Calculated properties

When a slab model of the orthorhombic Pca21 HfO₂ (001) surface (free-standing, 6 cation layers) (c-axis polarization, 1×2 surface periodicity, positive face gaining and negative face losing 1 O²⁻ per 52 Å²) is calculated with HSE06 on r²SCAN+rVV10 geometries (remark: this method missed its lab check; the k-mesh can miss a band edge), the ionisation energy (from the bulk band edge, polarization's positive face) is 8.42 eV and the ionisation energy (from the bulk band edge, polarization's negative face) is 8.91 eV.
We ran r²SCAN+rVV10 on COS adsorbed on bare TiSi₂(001), Strukturbericht type C54 (molecular adsorption, coverage 0.64 nm⁻²) (remark: partly dissociated, with a bond stretched by over 18%; the thin slab distorts; the surface is metastable, as it has a lower form) and found that its deformation energy of the surface is 0.45 eV, its deformation energy of the adsorbate is 3.79 eV, its interaction energy of the deformed adsorbate and surface is -6.80 eV, its nonlocal dispersion term of the adsorption energy is -0.29 eV, its zero-point energy change on adsorption is -0.01 eV and its highest harmonic wavenumber of the adsorbate is 1196 cm-1.
We ran LAK + Boltzmann transport with a constant relaxation time on SrAu2Ge2 (space group I4/mmm) (r2SCAN structure) (remark: the same calculation in r2SCAN missed its lab check on Hall coefficients for a constant mean free path) and found that its ordinary weak-field Hall coefficient at 295 K (negative if electron-like) (field along a) is 1.84 ×10⁻¹⁰ m³/C, its ordinary weak-field Hall coefficient at 295 K (negative if electron-like) (field along c) is -1.23 ×10⁻¹⁰ m³/C and its ordinary weak-field Hall coefficient at 295 K (negative if electron-like) (averaged over directions) is 0.817 ×10⁻¹⁰ m³/C.
We ran rev-vdW-DF2 on Al(CH₃)₃F_ads on ruthenium (0001) (remark: a bond is so stretched that an adsorbate may be little more than its pieces; a pose with a barely broken bond is lower; some starts fell apart, so it may be short-lived) and found that its net Bader charge on the adsorbate is -0.05 e, its work function change on adsorption (one adsorbate per 1.02 nm²) is -0.56 eV and its highest harmonic wavenumber of the adsorbate is 3011 cm-1.
We ran PBEsol on HSE06 geometries on a missing gallium atom in GaP (charge -2, spin 1/2, about C3v symmetry, nucleus: Ga with 4 P at 2.32 to 2.39 Å, 4.48 Å from the atom with the most spin, mean of 6 alike) (remark: the isotropic part lacks core polarization) and found that its isotropic ⁶⁹Ga hyperfine coupling a is -6.91 MHz and its axial ⁶⁹Ga hyperfine coupling b (A∥ = a + 2b) is -0.17 MHz.
We ran DFT (LDA) on polar orthorhombic (Pca21) Hf₀.₅Zr₀.₅O₂ with Y on 6.25% of the cation sites and compensating vacancies on 1.56% of the O sites ((111) film, in-plane biaxial strain +1%, a single quasi-random Hf₁₅Zr₁₅Y₂O₆₃ configuration) (remark: not checked against measurements) and found that its lattice constant a is 5.223 Å, its lattice constant b is 5.034 Å and its lattice constant c is 5.063 Å.
When scandium atom replacing molybdenum in a free-standing 2H-MoSe₂ monolayer is calculated with r²SCAN+rVV10 (remark: such values missed their lab check), the transition level above valence band (+1/0) is -0.20 eV, the transition level below conduction band (+1/0) is 1.77 eV, the transition level relative to the vacuum level (+1/0) is -5.78 eV, the transition level above valence band (0/-1) is 0.75 eV, the transition level below conduction band (0/-1) is 0.82 eV and the transition level relative to the vacuum level (0/-1) is -4.83 eV.
When a neutral Li atom interacting with a neutral K atom in vacuum (lowest-energy electronic solution found, vs. two non-interacting atoms) is calculated with scalar-relativistic ωB97M-V (remark: not checked against measurements), the interaction energy (2 Å apart) is 0.966 eV, the interaction energy (2.2 Å apart) is 0.358 eV, the interaction energy (2.4 Å apart) is -0.094 eV, the interaction energy (2.6 Å apart) is -0.413 eV and the interaction energy (2.8 Å apart) is -0.614 eV.
When an unsupported (112̄0) slab of corundum-type α-Al₂O₃ (space group R3̄c) containing 6 cation layers (H₂O adsorbed on both surfaces at 5 per 36 Å² each, indexed to lattice parameters 4.8, 4.8 and 13.0 Å) is calculated with r²SCAN on r²SCAN+rVV10 geometries (remark: not checked against measurements; some molecules are loosely bound and turn easily; sensitive to the arrangement of H), the magnitude of the difference between its faces' vacuum levels is 0.00 eV.
We ran DD-r²SCAN on aluminum substituting for silicon in HfSiO₄ (space group I4₁/amd, no. 141) (N↑ − N↓ equivalent to 1 μB at q = 0 and 0 μB at q = -1) (remark: the same atoms are lower as another defect; such values missed their lab check) and found that its vertical emission energy if radiative (electron capture at charge 0) is 5.62 eV, its vertical photoionization energy (electron release from charge -1) is 8.30 eV, its vertical emission energy if radiative (hole capture at charge -1) is 0.29 eV and its vertical photoionization energy (hole release from charge 0) is 2.96 eV.
We ran transition-state theory on CCSD(T)//PBE0-D3(BJ) on the gas-phase reaction Zn(NEt2)2 → Zn(NHEt)(NEt2) + C2H4 (remark: not checked against measurements) and found that its log10 of the high-pressure rate constant in s⁻¹ (200 °C) is -15.5, its log10 of the high-pressure rate constant in s⁻¹ (300 °C) is -10.3 and its log10 of the high-pressure rate constant in s⁻¹ (400 °C) is -6.7.
When the 10 O atoms (those within 4 Å of the defect) at an O vacancy (charge 0; the missing O was bonded to 2 In and 1 Ga; nearest metals Ga at 1.9 Å, In at 1.9 Å, In at 2.4 Å, Zn at 3.3 Å and Zn at 3.4 Å) in amorphous InGaZnO4 of low density (4.75 g/cm³) is calculated with DFT-r2SCAN (remark: not checked against measurements; a learned potential made the glass; the structure isn't a minimum in HSE06), the mean initial-state O 1s binding-energy shift (relative to the same atoms without the defect) is 0.07 eV.
When a Zn atom (neighbours O at 1.93, 1.95, 2.01 and 2.19 Å; nearest metal Zn at 2.70 Å; 2.62 Å from the defect) at interstitial H (charge 0; as H on metal; nearest metals Zn at 1.8 Å, Zn at 2.0 Å, In at 2.4 Å, Zn at 2.6 Å and In at 3.0 Å) in amorphous In-Ga-Zn oxide (In:Ga:Zn = 1:1:4) is calculated with LAK on r²SCAN geometries (remark: a learned potential made the glass; the structure isn't a minimum in HSE06; the isotropic part lacks core polarization; this form is never the stable one in HSE06), the isotropic ⁶⁷Zn hyperfine coupling is -13.1 MHz, the principal ⁶⁷Zn hyperfine value (smallest in size) is -12.7 MHz, the principal ⁶⁷Zn hyperfine value (middle in size) is -13.1 MHz and the principal ⁶⁷Zn hyperfine value (largest in size) is -13.7 MHz.
When the gas-phase dissociative ionization e⁻ + Si(CH2Ph)(OMe)3 → Si(OMe)3 + CH2Ph⁺ + 2 e⁻ is calculated with PBE0-D3(BJ)//ωB97X-D3(BJ) (remark: not checked against measurements), the thermochemical threshold energy at 0 K is 10.73 eV.
When Ni₂Al₃ (space group P3̄m1, no. 164) (Ni excess of 0.2 at.%) is calculated with RPBE + dilute-defect thermodynamics (remark: the same calculation in r2SCAN missed its lab check on diffusion in compounds), the effective activation energy at 300 °C of diffusion by the Al vacancy, formation plus migration (along c) is 3.15 eV and the effective activation energy at 300 °C of diffusion by the Ni vacancy, formation plus migration (along c) is 3.62 eV.
We ran HSE06 ΔSCF on r²SCAN geometries on C on Si's site next to interstitial O in diamond cubic Si (space group Fd-3m) (charge 0, atom: Si with 1 O at 1.61 Å, 1 C at 1.95 Å and 2 Si at 2.39 Å, 1.6 Å from the defect) (remark: such values missed their lab check; one k-point can split like atoms by about 0.3 eV; the frozen core may make Si's shifts 10 to 20% too large) and found that its core-level Si 2p binding-energy shift (relative to the perfect crystal) is 1.19 eV.
We ran PBE0-D3(BJ)//ωB97X-D3(BJ) on gaseous Ta(vinyl)F4 (name: tetrafluoro(vinyl)tantalum) (remark: not checked against measurements) and found that its vertical ionization energy is 11.10 eV, its adiabatic ionization energy is 9.67 eV, its vertical electron affinity is 0.72 eV, its adiabatic electron affinity is 1.28 eV and its anion vertical detachment energy is 1.78 eV.
When CH2CCH adsorbed on Si-terminated MnP-type RhSi(011) (axes b < a < c) is calculated with r²SCAN+rVV10//rev-vdW-DF2 (remark: the same calculation in rev-vdW-DF2 missed its lab check), the formation energy (against CH4(g) and H2(g)) is 3.84 eV.
We ran DFT-r2SCAN on the 12 non-hydroxyl O atoms (those within 4 Å of the defect) at interstitial H (charge +1; as a hydroxyl; nearest metals Zn at 2.4 Å, Zn at 2.6 Å, Zn at 2.6 Å, Zn at 3.0 Å and Ga at 3.0 Å) in amorphous Ga-Zn-O with Ga:Zn = 1:5 (remark: not checked against measurements; a learned potential made the glass; without the cell's charged background, about 0.2 eV higher per unit of positive charge) and found that its mean initial-state O 1s binding-energy shift (relative to the same atoms without the defect) is 0.16 eV.
When gaseous IrH(chd)⁺ (doublet, cation of: (1,3-cyclohexadiene)hydridoiridium) is calculated with ωB97X-D3(BJ), the Ir-H distance (center to ligand) is 1.601 Å, the shortest Ir-C distance (center to ligand) is 2.087 Å, the longest Ir-C distance (center to ligand) is 2.150 Å and the H-Ir-chd angle is 110 degrees.
When H₃PO₄-induced splitting of GeCl(OH)₂-OGeH₃ (GeO₂ model cluster) at its Ge–O bond under aqueous conditions (microsolvated by 3 extra waters, 1 mol/L etchant, associative route) is calculated with ωB97M-V/SMD//B3LYP-D4 (remark: this method missed its lab check; the change with temperature is unreliable; rough, as its top isn't a saddle), the Gibbs energy barrier at 80 °C (largest rise from the reactants or any minimum reached first) is 55.4 kJ/mol, the log10 of the Eyring rate per bond in s⁻¹ (80 °C, 1 mol/L of etchant) is 4.7, the Gibbs energy barrier at 160 °C (largest rise from the reactants or any minimum reached first) is 74.2 kJ/mol and the log10 of the Eyring rate per bond in s⁻¹ (160 °C, 1 mol/L of etchant) is 4.0.
When wurtzite AlN with Mg on 8.33% of the cation sites and Zr on 8.33% of the cation sites (stress-free, one quasi-random Al40Mg4Zr4N48 cell) is calculated with DFT-HSE06 (remark: the same calculation in r2SCAN+rVV10 missed its lab check), the optical permittivity perpendicular to c is 4.44 and the optical permittivity along c is 4.66.
We ran DFT (LDA) on polar orthorhombic (Pca21) Hf0.5Zr0.5O2 with Ge on 18.8% of the cation sites (stress-free, one quasi-random Hf13Zr13Ge6O64 cell) (remark: not checked against measurements; the polar phase is strongly distorted) and found that its lattice constant a is 5.233 Å, its lattice constant b is 4.930 Å and its lattice constant c is 4.986 Å.
When the gas-phase dissociation GeEtCl → GeEt + Cl is calculated with ωB97M-V//ωB97X-D3(BJ) (remark: not checked against measurements), the bond dissociation energy at 0 K is 4.18 eV.